Simulation summary

| Formula | Space group | Functional | Formation enthalpy [eV per atom] |
|---|---|---|---|
| barium orthovanadate (Ba$_3$V$_2$O$_8$) | R$\bar{3}$m | r2SCAN+U | -3.08 |
| Sr2ZrSnSi2O10 | P-1 | HSE06 hybrid DFT | -2.93 |
| Mo$_3$S$_7$Br$_4$ | R$\bar{3}$m | r2SCAN+D4 | -0.69 |
| LiCa$_3$GdPd$_{11}$O$_{16}$ | Cm | r2SCANh | -1.48 |